Simulation summary

formula	symmetry	case	method	theoretical lowest direct band-gap energy E_dir [eV]
GeSiO4	Cmmm	(100) surface, 9.2 Å film	HSE06@PBE	4.229